First-principles data

Crystal; System; Functional; Remark; Effective Bader charge at the TS geometry of the As atom taking part in the reaction [e]; Effective Bader charge at the TS geometry of the Al atom taking part in the reaction [e]; Effective Bader charge at the TS geometry of the Sb atom taking part in the reaction [e]; Effective Bader charge at the TS geometry of the C atom taking part in the reaction [e]
clean AlAs(110); "reaction Sb(CH3)3(g) → Sb(CH3)2* + CH3* (dissociative adsorption; Sb(CH3)2 goes to the As atom and CH3 to the Al atom) at two bonded surface atoms (bare Al and bare As), 1.36 nm² cell"; r2SCAN+rVV10; charges from the smooth valence density; -1.81; 2.08; 1.10; -0.60